Calculated properties

| crystal | symmetry | system | method | highest spin moment of any atom [μ_B] |
|---|---|---|---|---|
| CrAsSe | Pca2$_{1}$ | ↑↓↑↓ spin order | HLE17 | 3.459 |
| Co$_{2}$InGe | Fm$\bar{3}$m | - | BEEF-vdW | 0.786 |